* Ge7Si5 in P3m1, #156, B(Si) center (site 4 of 5), 1-in-15 replacement: DFT (PBEsol) substitution energy 0.79 eV
* InGaScSb3 in I4mm, #107, Hg(In) center, 1-in-5 replacement: PET-MAD-S 1.6 (machine-learned potential) substitution energy 0.66 eV
* KMn2As2 in I4/mmm, #139, Cu(Mn) center, 1-in-10 replacement: DFT (r2SCAN) (remark: doubtful: it includes the strain energy of another functional's geometry) substitution energy 0.72 eV
* Zr2GeSiO8 in I-4, Ta substituting for Zr (site 1 of 2), 1 in 4: MACE-MPA-0 (machine-learned potential) substitution energy 1.73 eV
* melilite-type Ba2ZnGe2O7, Ga(Ge) center, 1-in-4 replacement: MACE-MPA-0+D3(BJ) (machine-learned potential) substitution energy 1.29 eV
* ordered Ga0.5Al0.5N in Cm, #8, Zn(Ga) center (site 1 of 3), 1-in-9 replacement: DFT (LDA) (remark: doubtful: it includes the strain energy of another functional's geometry) substitution energy 2.62 eV
* In3BiAlSb3 in R3m, #160, Ge(Al) center, 1-in-4 replacement: MACE-MPA-0 (machine-learned potential) substitution energy 0.82 eV
* ordered In0.5Ga0.5Te in P-6m2, #187, Pb(Ga) center, 1-in-8 replacement: DFT (LDA) (remark: doubtful: it includes the strain energy of another functional's geometry) substitution energy 1.02 eV
* ordered Sc0.25Al0.25In0.5N in P2/m, #10, Cd(In) center (site 2 of 2), 1 in every 8, with -1% equibiaxial strain parallel to (001) in the ordered crystal's frame: DFT (PBEsol) (remark: doubtful: it includes the strain energy of another functional's geometry) substitution energy 1.84 eV
* ordered AlAs0.5Sb0.5 in P3m1, #156, Sn(As) center, 1-in-9 replacement: DFT (PBEsol) substitution energy 1.56 eV
* Cd3SSe2 in P-3m1, #164, Al(Cd) center (next to 6 Se), 1-in-12 replacement: PBE+D3(BJ) substitution energy -0.65 eV
* Y2TaNbO8 in C2, N substituting for O (site 1 of 4), 1 in 16: SevenNet-0 (machine-learned potential) substitution energy 4.94 eV
* Ba3AlAs3 in Cmce, #64, Cs(Ba) center (7-fold site), 1-in-12 replacement: DFT (PBE) (remark: doubtful: it includes the strain energy of another functional's geometry) substitution energy 2.01 eV
* zinc-blende AlP in F-43m, #216, Se(P) center, 1-in-27 replacement: PBE+D3(BJ) (remark: doubtful: it includes the strain energy of another functional's geometry) substitution energy 0.37 eV
* β-Si3N4, C(N) center (site 1 of 2), 1-in-24 replacement: BLYP+D3(BJ) (remark: doubtful: it includes the strain energy of another functional's geometry) substitution energy 3.62 eV
* hexagonal CsMgCl3, Ba(Cs) center, 1-in-6 replacement: MACE-MPA-0 (machine-learned potential) substitution energy -0.02 eV
* anti-bixbyite Be3P2, Cu(Be) center, 1-in-24 replacement: PET-OMAD-S (machine-learned potential) substitution energy 0.58 eV
* ordered W0.25Mo0.75S2 in Pmm2, #25, Se(S) center (site 1 of 4), 1-in-16 replacement: DFT (PBE) (remark: doubtful: it includes the strain energy of another functional's geometry) substitution energy 0.36 eV
* SiSn in R-3m, Al substituting for Si, 1 in 14: DFT (PBEsol) substitution energy 0.44 eV
* PtPdSi in F-43m, #216, Fe(Pd) center, 1-in-8 replacement: DFT (PBE) (remark: doubtful) substitution energy 0.54 eV
* Sn2GeSiO8 in Pmmm, In substituting for Sn (site 2 of 2), 1 in 8: DFT (PBE) (remark: doubtful) substitution energy 1.72 eV
* 6H-SiC in P63mc, V substituting for Si (site 2 of 3), 1 in 24: MACE-MPA-0+D3(BJ) (machine-learned potential) substitution energy 2.25 eV
* Si2CGe in P-4m2, #115, As(Ge) center, 1-in-8 replacement: PET-OMat-S (machine-learned potential) substitution energy 0.03 eV
* Ge3Si2C in P3m1, #156, Ga(Si) center (next to 4 Ge), 1-in-8 replacement: DFT (r2SCAN) substitution energy 0.13 eV